aniline adsorbed on hydroxylated bixbyite Y2O3(111), with 3.1 bridging OH per nm², coverage 0.52 per nm², intact by r²SCAN+rVV10 (remark: a bond of the surface opens) => shortest N(adsorbate)-Y(surface) bond length 2.56 Å, shortest N-H···O hydrogen bond length, from adsorbate H to acceptor O 1.75 Å, largest change in nitrogen-hydrogen bond length on adsorption 0.030 Å